Calculated properties

Compound & Case & Method & Minimum center–ligand bond length r(Si–C) [Å] & Maximum centre-to-ligand Si–C distance [Å] & Minimum center–ligand bond length r(Si–O) [Å] & Maximum centre-to-ligand Si–O distance [Å] & C-Si-C bond angle (min.) [deg] & ∠(C–Si–C)_max [deg] \\
\hline
gaseous SiMe3(hfac)⁻ & doublet, anion of: (hexafluoroacetylacetonato)trimethylsilane & ωB97X-D3(BJ) & 1.864 & 1.883 & 1.664 & 3.088 & 108 & 114 \\